crystal & symmetry & case & theory & remark & result & measured \\
\hline
monoclinic Zn7Se2Te5 & Cm, No. 8 & bismuth substitutional on tellurium (Bi_Te) (site 1 of 5), 1 in every 15 substituted & r2SCAN-L & doubtful: it includes the strain energy of another functional's geometry & energy of substitution 2.13 eV & - \\
tetragonal Rb2MnF5 & P4/mmm, No. 123 & magnesium substitutional on manganese (Mg_Mn), 1 in every 4 substituted & rMS-RPBEl & doubtful: the moment doesn't fit the electron count, so bands are partly filled on this k-mesh & total magnetic moment per cell 3.387 μB; maximum local spin moment 3.640 μB & - \\
orthorhombic VSnS4 & Pmn21, No. 31 & nanosheet, 2 monolayers & r2SCAN+rVV10 & doubtful: the cells may differ in a second way, such as a distortion that only some of them made, so their differences needn't come from the stated change & E_vac − E_CBM 6.38 eV & - \\
WO3 & P-421m & Ru substituting for W, 1 in 8 & DFT-PBEsol & doubtful & calculated maximum gap around the Fermi energy 0.513 eV & undoped WO3 (P21/c): band gap 2.6 eV (bulk) \\
tetragonal ordered Cs0.5Na0.5MgSb & P4mm, No. 99 & neutral vacancy on the sodium sublattice (V_Na), 24 atoms per supercell, pure elements as reference & mBEEF & doubtful: it includes the strain energy of another functional's geometry & ΔE_f 1.30 eV & - \\
HfZr5Ru4 & P4/mmm & - & TPSS & - & mean density of states in a window of roughly ±0.4 eV centred on E_F 0.598 states/eV per atom & - \\
monoclinic Y2FeC2 (001) surface & C2/m, No. 12 & 16.9 Å slab & DFT-HSE06 & doubtful & work function 2.26 eV & - \\
monoclinic KGdPdO3 (100) surface & C2/m, No. 12 & 12.5 Å slab & DFT-HSE06 & - & total magnetic moment per atom 1.17 μB/atom & - \\